First-principles data

Crystal	Space group	Case	Method	Remark	Result
4H-SiC	P63mc	Al on Si's site next to Cl on C's site, 4H polytype, charge +1, spin 1/2, on the hexagonal site of C and the hexagonal site of Si, about Cs symmetry, nucleus: Al with 3 C at 1.91 Å and 1 Cl at 2.30 Å, part of the defect, 3.88 Å from the atom with the most spin	DD-PBE0 on HSE06 geometries	the isotropic part lacks core polarization	isotropic component of the aluminum-27 hyperfine interaction 0.90 MHz; b(²⁷Al) = (A∥ − A_iso)/2 0.11 MHz
baddeleyite-type hafnium oxide	-	nearest-neighbor Ta_Hf–H_i pair, spin magnetic moments of 0 and 1 μB in charge states 0 and -1, respectively	hybrid DFT (HSE06)	such energies were too low in their lab check	vertical photoionisation energy for electron release from charge state -1 1.62 eV
MoOBr2···Si(O)(NH2)3 product complex formed from MoO2Br2 and Si(NH2)3 in the gas phase	-	doublet; second reactant: a molecular model of a K centre, which is a threefold Si with an unpaired electron; surface modeled: silicon nitride	ωB97M-V//ωB97X-D3(BJ)	not checked against measurements	enthalpy relative to the separated reactants at 298 K -389.9 kJ mol⁻¹
interstitial O atom in the vicinity of the a-Al2O3/a-SiO2 interface	-	depth 3.4 Å in amorphous Al2O3 measured from interface 1, bonds to 1 O and 1 Si in the +1 charge state and to 2 Si in the -2 state	hybrid DFT (HSE06)	one site in one model; its depth differs with its charge; this method missed its lab check	isotropic hyperfine coupling constant A_iso of the 17O nucleus with the most spin density, charge state -1 -39.3 MHz